Calculated properties

ωB97X-D3(BJ) run on gaseous SeCl(NHtBu)⁻, doublet, in loosely held pieces, anion of: (tert-butylamido)chloroselenium finished: d(Se–Cl) = 4.490 Å, d(Se–N) = 1.769 Å
TASK on r²SCAN geometries run on GaN (space group P6_3mc) doped with 6.1×10²⁰ cm⁻³ of In replacing 1.39% of the Ga atoms, periodically repeated neutral dopants, lattice constants fixed at the undoped r2SCAN values, no SOC (remark: not checked against measurements) finished: electron–dopant coupling strength (RMS matrix element × cell volume, Δk = 0.40 Å⁻¹, 0.65 eV from the CB edge) = 48 eV Å³
r²SCAN ΔSCF on r²SCAN+rVV10 geometries run on hydroxylated m-HfO₂(1̄11) slab with 2.3 singly coordinated and 2.3 bridge-bonded OH groups per nm² of surface, Ti atom (in C6H14O2Ti; bonded to 2 O, and to 3 O of the surface) of the adsorbed product of the step O-H* + O-Ti(OiPr)3* → (O)2Ti(OiPr)2* + iPrOH (earlier: Ti(OiPr)4 binds at O-H and loses OiPr as iPrOH), θ = 0.76 nm⁻² (remark: not checked against measurements; the product may have lower forms; less sure for a transition metal in a compound) finished: core-level Ti 2p3/2 binding-energy shift (relative to Ti bonded to 4 O in gaseous Ti(OiPr)4) = -0.11 eV, initial-state part of the Ti 2p3/2 shift (relative to Ti bonded to 4 O in gaseous Ti(OiPr)4) = 1.02 eV, final-state (screening) part of the Ti 2p3/2 shift (relative to Ti bonded to 4 O in gaseous Ti(OiPr)4) = -1.13 eV
r²SCAN on HSE06 geometries run on monoclinic ZrO₂ (space group P2₁/c, no. 14), Al–Ga complex (Al_Zr–Ga_Zr), charge -1, spin 1/2, about C1 symmetry, nucleus: O with 1 Al at 1.94 Å and 1 Zr at 2.23 Å, with the most spin (remark: this charge is never the stable one) finished: ¹⁷O quadrupole coupling constant = -12.7 MHz, local spin population from Voronoi analysis = 0.755 electrons
PBEsol run on Zr4Al3 (space group P6/mmm), antisite disorder, long-range order parameter 0.01, where 1 is ordered and 0 random (remark: the lattice partly rebuilt itself on relaxing; a cell changed shape, which a film might not allow) finished: Fermi-level DOS per atom = 0.83 states/(eV atom), excess energy per atom over the defect-free crystal = 0.244 eV atom⁻¹
ωB97M(2) with measured sublimation enthalpies and rev-vdW-DF2's formation energy of the solid run on reaction 3 Al(CH3CH(CH2)CH3)3(g) + Ni(CH2CHCH2)2(g) → NiAl(s) + 2 Al(CH3CH(CH2)CH3)2(CH2CHCH2)(g) + 5 CH3C(CH2)CH3(g) + 5/2 H2(g) (remark: the same calculation in ωB97M-V missed its lab check) finished: ΔH_298K for the reaction = 2.54 eV
r²SCAN+rVV10//rev-vdW-DF2 run on reaction Co(Cp)* + H* → Co* + CpH* on Co/Si-terminated CoSi2(110) (remark: the same calculation in rev-vdW-DF2 missed its lab check; the saddle is only one stage's, and another may be higher; DFT didn't follow the whole path) finished: reaction barrier referenced to the separately adsorbed reactants = 1.08 eV
r2SCAN run on Rh (space group Fm-3m), cleavage through a sheet of Bi on Rh sites in the (111) plane, 4.0 Bi per nm² or 1 per 4 primitive cells of the plane, neutral cell, cut between atomic planes 2.19 Å apart finished: tensile stress across the cleavage plane when rigidly opened by 0.25 Å = 22.0 GPa, tensile stress across the cleavage plane when rigidly opened by 0.45 Å = 25.6 GPa, tensile stress across the cleavage plane when rigidly opened by 0.65 Å = 24.0 GPa, tensile stress across the cleavage plane when rigidly opened by 0.9 Å = 19.8 GPa, tensile stress across the cleavage plane when rigidly opened by 1.4 Å = 11.3 GPa, tensile stress across the cleavage plane when rigidly opened by 2.2 Å = 3.75 GPa
r²SCAN+rVV10 run on (101) surface of α-cristobalite SiO₂ with 4.9 Q³ silanols per nm², reaction Sn-O-H* + LaCp3 → Sn-O-La(C5H5)2* + CpH (next cycle's ligand exchange; following O-H* + SnCl4 → O-SnCl3* + HCl and then O-SnCl3* + H2O → O-SnCl2(OH)* + HCl and then O-SnCl2(OH)* + H2O → O-SnCl(OH)2* + HCl and then O-SnCl(OH)2* + H2O → O-Sn(OH)3* + HCl; the grafted Sn is bonded to one O and one OH of the surface), A_cell = 1.63 nm² (remark: this method missed its lab check on barriers; the path ends above the lowest product, and the step's own rise may be far lower; the starting surface has a lower form) finished: overall E_a (max. rise from any state to a later state, incl. desorption) = 1.46 eV
HSE06 run on aluminum nitride (AlN), Hf–Y complex (Hf_Al–Y_Al), charge -1, spin 1, about Cs symmetry, nucleus: Al with 4 N at 1.82 to 1.90 Å, 5.47 Å from the atom with the most spin, mean of 2 alike (remark: the sign means little, as η is near 1) finished: quadrupole coupling constant C_Q(²⁷Al) = -4.37 MHz, quadrupolar asymmetry parameter η_Q = 0.97
r²SCAN+rVV10 run on Si0.5Ge0.5(100)-(2×1), with one H on each dimer atom, etch step F2(g) → 2 F (together on its neighbour Si), with the surface's Si-Si and Si-Ge parted, and Si-Ge formed (the first reaction of F2 near the Si-Si back bond of (*Ge)(*GeH)(*Si)SiH), near the site: one Si that starts bonded to Si at 2.36, Si at 2.36, Si at 2.39 and Ge at 2.41 Å, 1.22 nm² cell (remark: its k-points omit Γ, so the gap may be too wide; one random arrangement of the alloy) finished: highest occupied level of the slab relative to the vacuum level before reaction = -5.06 eV, E_LUMO − E_vac of the slab before reaction = -3.38 eV
HSE06 run on rutile GeO₂ (space group P4₂/mnm, no. 136), Sb–vacancy complex (Sb_Ge–V_Ge), most stable configuration of each charge state (remark: not checked against measurements) finished: formation enthalpy change ΔH_f of the defect (q = -3, E_F = E_VBM) at -1.5% hydrostatic volumetric strain = 314 meV, formation enthalpy change ΔH_f of the defect (q = -3, E_F = E_VBM) at +1.5% hydrostatic volumetric strain = -317 meV, E_form(ε_biax = -2%) − E_form(ε_biax = 0), (001) plane, q = -3, E_F = E_V = 741 meV, E_form(ε_biax = +2%) − E_form(ε_biax = 0), (001) plane, q = -3, E_F = E_V = -702 meV, formation energy at -1% strain under [100] uniaxial stress relative to the unstrained crystal, charge state -3, energetically most favourable orientation, Fermi level at the valence band maximum = 116 meV, formation energy at +1% strain under [100] uniaxial stress relative to the unstrained crystal, charge state -3, energetically most favourable orientation, Fermi level at the valence band maximum = -85 meV